| formula | symmetry | system | functional | remark | result |
|---|---|---|---|---|---|
| aqueous cleavage of the Ge-Si bond of Ge(OH)-Si at a corner of a ten-atom cage cut from silicon and capped with H, as on a (111) face, with Si elsewhere (a cluster model of SiGe) by water | - | 3 additional explicit water molecules, pure water, direct pathway without an adduct | ωB97M-V/SMD//B3LYP-D4 | this method missed its lab check; ωB97M-V's barriers for Ge and SiGe are far above those from measured etch rates | effective activation Gibbs energy at 25 °C (maximum rise above the lowest preceding minimum, reactants included) 150.5 kJ mol⁻¹; per-bond log10 TST rate (rate in s⁻¹) in water alone at T = 25 °C -13.6 |
| bilayer of H-WSTe (S-W-Te from the bottom) sliding from AbA BaB to AbA CbC stacking | - | stacking notation starts at the bottom, capitals mark anions | r2SCAN+rVV10 | not checked against measurements; rough, as the gap is nearly or fully closed | change in the electrostatic potential jump, upper minus lower vacuum -35.9 mV; switchable out-of-plane polarization P_2D (half the absolute change in dipole per area) 0.159 pC/m; areal interlayer binding energy with AbA BaB stacking order 23.09 meV/Å^2; sliding energy barrier from AbA BaB stacking 28.98 meV per unit cell; E_barrier/area for interlayer sliding from AbA BaB 2.982 meV/Å^2; lateral sliding barrier from the AbA CbC-stacked structure 3.27 meV per unit cell |
| BN | #216 | vacancy–Mg defect pair (V_N–Mg_B), charge -1, spin 1/2, about Cs symmetry, nucleus: B with 3 N at 1.54 to 1.55 Å, with the most spin | r2SCAN on HSE06 geometries | in a test radical the isotropic part was over 25% off the all-electron value | isotropic ¹¹B hyperfine coupling constant 289 MHz; dipolar hyperfine coupling T of ¹¹B (A∥ = a_iso + 2T) 41.2 MHz |
| a shorted capacitor of tetragonal (P4mm) PbTiO3 (001) between RuO2-ended SrRuO3(001) electrodes | - | 17 cation planes thick, ending in PbO, cubic perovskite SrRuO3 strained to fit the film, abrupt single-domain model, with Ca in place of all the outermost cations at its top interface | LDA on r2SCAN+rVV10 geometries | not checked against measurements; sensitive to spin; a band edge is near the Fermi level in r2SCAN+rVV10, so carriers may spill into the film; such voltages were far off in lab checks, mostly with the wrong sign | built-in potential V_bi (n-type Schottky barrier at the top electrode minus that at the bottom, at D = 0) 0.08 V |
| wet-etch step in which HF in water breaks the Si-O bond of the SiO2 cluster model Si(OH)2F-OSiH3 | - | microsolvated with 1 extra H2O, 1 mol·L⁻¹ etchant, associative (via adduct) | r2SCAN-D4/SMD//B3LYP-D4 | this method missed its lab check; the change with temperature is unreliable | decadic logarithm of the Eyring–Polanyi rate per bond in s⁻¹ at 80 °C with etchant at 1 mol dm⁻³ 4.4 |
| amorphous ternary oxide containing indium and zinc in a mole ratio of 1 to 2 | - | Zn atom (neighbours O at 1.94, 2.04 and 2.05 Å; H at 1.61 Å; nearest metal Zn at 3.05 Å; 1.61 Å from the defect) at two interstitial H from a split H2 (charge 0; as one H on metal and a hydroxyl; the metals nearest to either H are Zn at 1.6 Å, Zn at 2.4 Å, Zn at 2.4 Å, Zn at 2.5 Å and In at 2.6 Å) | HSE06 ΔSCF on r2SCAN geometries | not checked against measurements; a learned potential made the glass | ΔBE(Zn 2p) relative to the Zn mean in the defect-free film -0.21 eV |
| SiO2/4H-SiC(11-20) stack | - | Si vacancy (charge +2; 2.2 Å into the 4H-SiC from the interface; nearest its centre are C at 0.5 Å, C at 1.6 Å and C at 1.6 Å) in a stack | PBEsol on HSE06 geometries | atoms' shifts narrowly missed their lab check; one small model of the interface; includes a wider rearrangement of the stack; atoms move off their sites | defect-induced ΔE_B(Si 2p) (initial state, one atom 3.2 Å from the defect center, higher of 2 distinct values there) 2.24 eV; change in initial-state C 1s binding energy caused by the defect at one atom 3.2 Å from its centre 0.96 eV |
| GaN(10-10) with OH singly capping each uppermost Ga and H singly capping each uppermost N, at an adsorbed HCl loading of 8.1 per nm² | - | removal of one surface atom as GaCl3(g), simulation cell with a 0.99 nm² cross-section parallel to the surface | rev-vdW-DF2//r2SCAN+rVV10 | not checked against measurements; a rebuilt layer, which a real surface needn't reach; an upper bound | removal energy of the most easily removed site found, with surface species providing any ligands 1.65 eV |
| clean (001)-oriented monoclinic HfO2 surface | - | C atom (bonded to 3 H and N; C-N 1.50 Å; one of 2 alike) of intact adsorbed SiMe2(NMe2)2, coverage = 0.95/nm2 | PBEsol ΔSCF on r2SCAN+rVV10 geometries | its lab check passed, but had no case like this; the surface is metastable, as it has a lower form; a bond of the surface opens | E_B(C 1s) (adsorbate-free surface E_vac = 0, calibrated to one experimental line) 291.19 eV |
| α-cristobalite SiO2(101) with 4.9 single silanols per nm² | - | band of the bend of CH bonded to two C and Zr (the 2nd highest in wavenumber of 6 such; one mode per cell) at the reacting site after the step O-SiMe3* + ZrCp(NMe2)3 → O-Zr(C5H5)(NMe2)2* + SiMe3(NMe2) (earlier: SiMe3(NMe2) binds at O-H and loses NMe2 as HNMe2), 1.6 nm² cell | r2SCAN+rVV10 | such values missed their lab check in r2SCAN+rVV10; the product may have lower forms | harmonic frequency ω 1288 cm^-1; harmonic vibrational frequency upon H-to-D isotopic substitution 1009 cm^-1 |
| transition state of the gas-phase reaction Mo(N(CH3)2)4 + Si(NH2)4 → Mo(NHSi(NH2)3)(N(CH3)2)3 + HN(CH3)2 | - | singlet path; second reactant: a molecular model of an amino group; surface modeled: silicon nitride | ωB97X-D3(BJ) | another of the model's groups binds in the highest saddle, which may lie too low | d(H–N) of the forming bond 1.38 angstrom; Mayer bond index for the forming H-N bond 0.34 |
| baddeleyite (ZrO2) | - | vacancy–Ga defect pair (V_O–Ga_Zr), charge -2, spin 1/2, on the O site with 3 Zr at a mean 2.09 Å, about C1 symmetry, nucleus: Zr with 6 O at 2.11 to 2.26 Å, with the most spin | HSE06 | not checked against measurements | ⁹¹Zr nuclear quadrupole coupling constant (NQCC) -48.7 MHz; asymmetry parameter of the electric-field-gradient (EFG) tensor 0.39 |